Task: estimate the PBE0-D3(BJ) on r2SCAN+rVV10 geometries result for one Ne atom in non-crystalline SiO2 of normal mass density from a bond-switching simulation (diffusion bottleneck of a single cell, in an Si7O7 ring, centered 2.41 Å from the closest atom of the guest-free glass, closest contact d(Ne–O) = 2.49 Å) (remark: the same calculation in r2SCAN+rVV10 missed its lab check on average over such films; the glass is a bond-switching model).
Answer: barrier to permeation (highest point of the easiest path through the glass, relative to the free gas) 0.22 eV and barrier to diffusion (highest point of the easiest path through the glass, relative to the lowest site) 0.32 eV